DFT results

Crystal & Case & Method & Remark & Core-level O 1s binding energy (from the vacuum level of the adsorbate-free surface, calibrated to one measured line) [eV] & Core-level O 1s binding-energy shift (relative to the substrate's own line) [eV] \\
\hline
(101) face of alpha-cristobalite SiO2 carrying 4.9 hydroxyls per square nanometre as single silanols & surface O atom (bonded to H and Si, and to Zn of the adsorbate; donating an H bond to O; level with the adsorbate-free surface's top heavy atom) beside the adsorbed product of the step O-ZnMe* + O3 → O-Zn(OOOMe)* (earlier: ZnMe2 binds at O-H and loses Me as CH4), 0.61 nm⁻² coverage & PBEsol ΔSCF on r²SCAN+rVV10 geometries & its lab check passed, but had no case like this; the product may have lower forms & 539.30 & 1.36 \\
hydroxylated α-Al2O3(0001), with 15.3 bridging OH per nm² & surface O atom (bonded to H and 2 Al, and to Ga of the adsorbate; donating 2 H bonds to O; level with the adsorbate-free surface's top heavy atom; one of 3 alike) beside the adsorbed product of the step O-H* + Ga2Cl6 → O-Ga2Cl5* + HCl, coverage 0.73 per nm² & HSE06 ΔSCF on r²SCAN+rVV10 geometries & its lab check passed, but had no case like this; the product may have lower forms & 536.15 & 1.99 \\
clean monoclinic HfO2(001) surface & surface O atom (bonded to Hf, and to C of the adsorbate; 0.7 Å above the adsorbate-free surface's top heavy atom) beside reacted hexafluoroacetylacetone (enol) (split into C5HF6O2 (on Hf and O) and H (on O)), 0.95 nm⁻² coverage & PBEsol ΔSCF on r²SCAN+rVV10 geometries & its lab check passed, but had no case like this; the surface is metastable, as it has a lower form; other products may be lower & 536.83 & 0.64 \\
hydroxylated monoclinic ZrO2(001), with 7.5 bridging OH per nm² & surface O atom (bonded to 2 Zr, and to Si of the adsorbate; level with the adsorbate-free surface's top heavy atom) beside the adsorbed product of the step O-H* + SiMe3(NMe2) → O-SiMe3* + HNMe2, coverage 0.93 per nm² & HSE06 ΔSCF on r²SCAN+rVV10 geometries & its lab check passed, but had no case like this; the product may have lower forms & 535.51 & 0.47 \\